First-principles data

Crystal, System, Theory, Remark, "O 1s BE (vs. E_vac of the adsorbate-free surface, one-point calibration to experiment) [eV]", ΔBE(O 1s) vs. the substrate peak [eV], Initial-state part of BE(O 1s) − BE(substrate O 1s) [eV], ΔBE_final(O 1s) vs. substrate peak [eV]
dried a-SiO2 slab with a free OH coverage of 1.4 nm⁻² and strained Si exposed at the surface, "surface O atom (bonded to H and Si, and to Al of the adsorbate; 0.4 Å below the adsorbate-free surface's top heavy atom) beside intact adsorbed AlMe2(OiPr), coverage 0.69 per nm²", r2SCAN ΔSCF on r2SCAN+rVV10 geometries, "its lab check passed, but had no case like this; one small patch, and a learned potential made the glass; the surface is metastable, as it has a lower form; at best metastable, as a reacted form is lower", 540.34, 2.17, 1.76, 0.41